Computed values

crystal  space group  method  result
β-O8Pb3V2  -  HSE06  calculated direct band gap 4.16 eV; calculated band gap in the presence of spin-orbit coupling 3.97 eV
monoclinic Ge2InNaO6  C2/c  HSE06  calculated direct band gap 4.60 eV; calculated density 4.95 g/cm³; signed distance to the hull of all other phases (positive above) -16 meV/atom
Ag5PS4Cl2  Amm2  r2SCAN+rVV10  calculated direct band gap 2.07 eV
tetragonal AgInSe  P4/nmm  HSE06  calculated direct band gap 0.65 eV